Within HISS, PbCd₂STe₂ [P3m1, #156] (on the lattice of Cd2HgSTe2) is found to have a calculated energy gap of 1.55 eV. Within PET-MAD-S 1.6 (machine-learned potential), ordered AgPbBr₀.₅Cl₂.₅ [Cm, #8] is found to have a Hill shear modulus of 2.78 GPa, an isotropic Young's modulus in the Voigt–Reuss–Hill (VRH) scheme of 7.98 GPa, a maximum zone-centre vibrational frequency of the computational cell of 219.4 cm^-1, an alloy formation enthalpy from the Pm parent compounds AgPbBr₃ and AgPbCl₃ of -0.662 meV/atom, a ν (Hill average) of 0.432 and an isotropic aggregate VP of 2.294 km/s. CdHg5Te6 [P3m1] was studied in r2SCAN, where its calculated energy gap equals 0.00 eV. Within r2SCAN, GaIn₂PdIr₂ [I4mm, #107] is found to have a crystal density of 13.62 g/cm3, an average nearest-neighbor distance ⟨dNN⟩ of 2.715 angstrom, a lattice constant a of 4.277 angstrom, a c lattice constant of 21.07 angstrom, a mean interatomic distance between gallium and its 12 nearest neighbouring atoms of 2.830 angstrom and a mean interatomic distance between indium and its 12 nearest neighbouring atoms of 2.866 angstrom.